DFT results

## Nb migration along the hcp Ru (101̄1)[12̄10] symmetric tilt GB
GGA-PBEsol results
remark: the same calculation in r2SCAN missed its lab check
segregation energy from the energetically most favorable site in bulk ruthenium (negative if exothermic): -0.43 eV